When the Cd2P2Sr (0001) surface in P-3m1, no. 164 (14.6 Å film) is calculated with GGA-PBE, the ionization energy is 4.19 eV.
We ran GGA-PBE on the BrClTi (100) surface in P4/nmm, no. 129 (4.6 Å film) and found that its ionization energy is 3.53 eV.
We ran HSEsol on the (11-20) surface of TlIn2P3 in P3m1 (8.4 Å film) and found that its ionization energy is 5.56 eV.
When an atomically thin sheet of AsPTe3 in C2/m, no. 12 (3 layers) is calculated with r²SCAN, the ionization energy is 4.57 eV.